At the r²SCAN+rVV10 level, the reaction O-H* + O-Ti(OiPr)3* → (O)2Ti(OiPr)2* + iPrOH (later ligand exchange; following O-H* + Ti(OiPr)4 → O-Ti(OiPr)3* + iPrOH; the grafted Ti is bonded to one O and one OH of the surface) on a-InGaZnO4 with 6.9 OH/nm² (1.16 nm² supercell) (remark: this method missed its lab check on barriers; a higher saddle may lie on the way; one patch of a glass that a learned potential made) shows an activation barrier of 0.66 eV, a reverse barrier (from the adsorbed products) of 0.54 eV and an overall barrier (largest rise from any state to a later one, desorption included) of 1.09 eV.
According to r²SCAN on r²SCAN+rVV10 geometries, a C atom (in C7H6O; bonded to H and 2 C; one of 5 alike) of reacted benzaldehyde (inserted into a surface Si-O bond) on dried amorphous SiO2 substrate with exposed, strained silicon sites and 1.4 × 10¹⁴ free OH groups per cm² (θ = 0.69 nm⁻²) (remark: one small patch, and a learned potential made the glass; the surface is metastable, as it has a lower form; other products may be lower) has a Bader charge of C (ground state) of -0.04 e, a Bader charge of C (with the core hole, counting its charge) of -1.24 e, an adsorbate's gain of Bader electrons with the core hole (which overstates the charge transfer) of 0.10 and a range of the initial-state C 1s shifts over the like atoms (highest less lowest) of 0.19 eV.